Si3As4 [P-43m]
functional: r2SCAN
average Bader volume of Si: 15.2 Å^3
average Bader volume of As: 26.4 Å^3

Tl2LaP2S7 [C2/m]
functional: HSE06
calculated direct gap E$_g$^dir: 3.08 eV
calculated fundamental gap including spin–orbit effects: 2.98 eV
calculated min. direct gap (incl. SOC): 3.00 eV